Simulation summary

Within linear response in r2SCAN, Sc3C2O [P-3m1] (spin-orbit: if heavy) is found to have an EPC constant λ of 0.30.

sodium tantalum niobium oxide (Na2TaNbO4) [P-3m1] was studied in DFT-r2SCAN, where its E_f equals -2.45 eV per atom.